We ran SG4 on a NiCoAs(10-10) slab in P-62m (5.2 Å film) (remark: doubtful: it includes the strain energy of another functional's geometry) and found that its surface formation energy is 1.73 J/m². When the (100) surface of AgCd2GaO4 in I-42m (5.1 Å film) is calculated with r2SCAN+D3(BJ) (remark: doubtful: it includes the strain energy of another functional's geometry), the surface formation energy is 1.38 J/m². We ran PBEsol on an InCoIrHf(110) slab in F-43m (4.5 Å film) and found that its surface formation energy is 1.74 J/m². When a Ru2MnAs(110) slab in Fm-3m (4.2 Å film) is calculated with PBEsol+SOC, the surface formation energy is 1.81 J/m². We ran PBEsol on a SnMg3Se4(100) slab in I-42m (9.2 Å film) and found that its surface formation energy is 0.83 J/m². We ran HSE06 on the (100) surface of Ga4AlSb5 in I-4m2 (6.5 Å film) and found that its surface formation energy is 0.58 J/m². When a Mo2BC(001) slab in Cmcm (9.1 Å film) is calculated with PBEsol, the surface formation energy is 3.34 J/m². When a MoSi2(001) slab in Pnma (12.5 Å film) is calculated with BLYP (remark: doubtful: it includes the strain energy of another functional's geometry), the surface formation energy is 2.06 J/m². When a Cu3Au-type InPt3(111) slab (11.5 Å film) is calculated with PBEsol, the surface formation energy is 1.55 J/m². We ran optB88-vdW on the (100) surface of YAg2GaAl in P4/nmm (6.2 Å film) (remark: doubtful: it includes the strain energy of another functional's geometry) and found that its surface formation energy is 1.33 J/m². We ran LDA on the (100) surface of In2AlSb3 in Pmmn (5.0 Å film) (remark: doubtful: it includes the strain energy of another functional's geometry) and found that its surface formation energy is 0.43 J/m². We ran HSE06 on a CuRh3Fe2(10-10) slab in P-3m1 (10.8 Å film) (remark: doubtful: it includes the strain energy of another functional's geometry) and found that its surface formation energy is 2.27 J/m².